DFT results

* the reaction CCHCHCHC* → CCHCHCC* + H* on Al-terminated D023-ZrAl3(110): optB88-vdW//rev-vdW-DF2 (remark: the same calculation in rev-vdW-DF2 missed its lab check) energy barrier for the surface reaction from the adsorbed initial state 1.05 eV